According to r²SCAN+rVV10 on rescaled rev-vdW-DF2 geometries, Sc in place of one Si atom 5.4 Å below the Si-terminated C49-TiSi2(021) surface (axes a < c < b) (remark: the same calculation in rev-vdW-DF2 missed its lab check on pure metals; the real surface would probably be partly covered by its own adatoms) has a substitution energy (Sc taken from solid Sc, Si returned to solid Si) of 1.10 eV.